compound, system, theory, remark, isotropic hyperfine coupling constant of ⁶⁷Zn [MHz], axial component (A∥ − A_iso)/2 of the ⁶⁷Zn hyperfine tensor [MHz]
zinc(II) oxide (ZnO), "complex of N incorporated on the O sublattice and a vacant Zn site (N_{O}–Va_{Zn}), charge 0, spin 1/2, about C1 symmetry, nucleus: Zn with 3 O at 1.96 to 1.99 Å and 1 N at 1.99 Å, 1.99 Å from the atom with the most spin", PBEsol on HSE06 geometries, this charge is never the stable one; the isotropic part lacks core polarization, -11.0, 2.84